missing O atom with 2 F atoms added, near the boundary of amorphous SiO2 on amorphous InGaZnO4 (distance from interface 1 into the amorphous SiO2: 0.3 Å) was studied in TASK (remark: one site in one model; one charge is only metastable; the same calculation in HSE06 missed its lab check), where its (+2/+1) charge transition level above the VBM of amorphous InGaZnO4 equals -1.11 eV and its (+1/0) charge transition level above the VBM of amorphous InGaZnO4 equals -0.45 eV.